{"compound": "BiGaGe7O18", "space_group": "P42nm", "method": "DFT (r2SCAN)", "bulk modulus [GPa]": 228}
{"compound": "Ti3PbCa4O12", "space_group": "P21/c", "method": "DFT-PBEsol", "bulk modulus [GPa]": 153}
{"compound": "ordered TiTaV3Ga0.5Al1.5C3", "space_group": "P-6m2", "method": "DFT (r2SCAN)", "bulk modulus [GPa]": 197}
{"compound": "FeMn2B2", "space_group": "Cmmm", "method": "DFT (r2SCAN)", "bulk modulus [GPa]": 240}
{"compound": "V3MgO4", "space_group": "I4/mmm", "method": "DFT (r2SCAN)", "bulk modulus [GPa]": 187}
{"compound": "ordered CdSn0.5Ge0.5N2", "space_group": "I-4", "method": "DFT (r2SCAN)", "bulk modulus [GPa]": 146}
{"compound": "GaTi4C3", "space_group": "P63/mmc", "method": "DFT (r2SCAN)", "bulk modulus [GPa]": 187}
{"compound": "Hf2ScBiO8", "space_group": "P2", "method": "DFT-PBEsol", "bulk modulus [GPa]": 143}
{"compound": "AlGaTeO6", "space_group": "P42nm", "method": "DFT (r2SCAN)", "bulk modulus [GPa]": 221}
{"compound": "rock-salt TiC", "space_group": "Fm-3m", "measured": "bulk modulus = 242 GPa (NaCl structure, from elastic constants)", "method": "DFT (r2SCAN)", "bulk modulus [GPa]": 264}
{"compound": "Co2YB2", "space_group": "I4/mmm", "method": "DFT (r2SCAN)", "bulk modulus [GPa]": 155}
{"compound": "Sc2Ti2V3Mo5B8C4", "space_group": "Amm2", "method": "DFT-PBEsol", "bulk modulus [GPa]": 275}